First-principles data

| formula | space group | system | theory | remark | result |
|---|---|---|---|---|---|
| CO2 | Pbcn, no. 60 | - | B1WC | doubtful: it includes the strain energy of another functional's geometry | energy relative to the P42/mnm phase 1.42 meV/atom |
| ordered ZrPtTe1.5Se2.5 | Pm, no. 6 | +1.6% uniaxial strain along [010], other dimensions held | r2SCAN+rVV10 | - | density of electronic states g(E) within roughly 0.4 eV on either side of the Fermi level 0.186 states/eV per atom; E_strain 2.401 meV/atom; applied uniaxial stress (σ > 0 for tension) 1.909 GPa |
| Li4HF3 | Pm-3m, no. 221 | +1.5% uniaxial strain along [111], other dimensions held | TPSSh | - | calculated min. direct gap 8.243 eV |
| Ag2TeBr6 | R-3, no. 148 | - | vdW-DF-cx | - | volume 28 Å3/atom |
| In5AlP3Sb3 | Amm2, no. 38 | +2.4% uniaxial strain along [010], other dimensions held | DFT (r2SCAN) | - | average nearest-neighbour interatomic distance 2.718 Å; min. P–1NN distance 2.567 Å; longest P bond length in the first coordination shell 2.986 Å |
| Cs3SF | Pm-3m, no. 221 | - | WC | - | volume 35 Å3/atom |
| ordered Ba0.5Sr0.5SO4 | P-3m1, no. 164 | - | DFT (PBEsol) | - | formation energy from the elements -2.3 eV per atom |
| C8H20Cl4Se2Sn | P21/c, no. 14 | at 0.5 GPa | r2SCAN+D3(BJ)-ATM | - | calculated energy gap 3.1 eV |
| ordered RhI2.5Br0.5 | Cm, no. 8 | - | DFT (r2SCAN) | doubtful | hole effective mass (harmonic mean over directions) 1.598 mₑ |
| barium iridium carbide Ba2IrC6 | Fm-3m, no. 225 | - | DFT (PBEsol) | - | formation energy from the elements 1.5 eV per atom |
| indium gallium aluminum phosphide In5GaAlP7 | R3m, no. 160 | - | DFT (PBEsol) | - | hole effective mass (harmonic mean over directions) 0.178 mₑ |
| RbNbO3 | R3m | - | DFT (PBEsol) | doubtful: the cell is unstable against strain in DFT | arithmetic mean of the Voigt and Reuss shear moduli 32.35 GPa; modulus of elasticity (Hill average) 88.08 GPa; C11 210.9 GPa; C12 72.36 GPa; C13 43.58 GPa; C33 213.5 GPa |
| Ba-Zn-Au compound Ba6ZnAu | I4/mmm, no. 139 | - | PET-MAD-S 1.6 (machine-learned potential) | - | min. optical phonon freq. at Γ (imag. as negative) 33.19 cm⁻¹ |
| 1T-HfTe2 | P-3m1, no. 164 | -1.6% uniaxial strain along [11-20] | rev-vdW-DF2 | - | calculated energy gap 0.0 eV |
| yttrium gadolinium scandium sulfide Y2GdScS6 | C2/m, no. 12 | - | DFT (r2SCAN) | doubtful: it includes the strain energy of another functional's geometry | formation energy from the elements -2.3 eV per atom |
| titanium bismuth antimonide Ti3Bi2Sb | Cmcm, no. 63 | - | HSE12s | - | density of electronic states g(E) within roughly 0.4 eV on either side of the Fermi level 0.521 states/eV per atom |